Simulation summary

Hf3Mo2Pd in Cmmm, No. 65
functional: r2SCAN+SOC
density of states N(E) averaged over approximately EF ± 0.2 eV: 0.959 states/eV per atom

BaGa5(11-20) slab in P6/mmm, No. 191, 9.1 Å thick film
functional: HSE06
remark: doubtful
density of states N(E) averaged over approximately EF ± 0.2 eV: 0.368 states/eV per atom

La5FeAg2(100) slab in Pbam, No. 55, 9.1 Å thick film
functional: vdW-DF3-opt2
density of states N(E) averaged over approximately EF ± 0.2 eV: 1.070 states/eV per atom

Ba3Ti2O6(101) slab in I4/mmm, No. 139, 7.8 Å thick film
functional: PBEsol
density of states N(E) averaged over approximately EF ± 0.2 eV: 0.678 states/eV per atom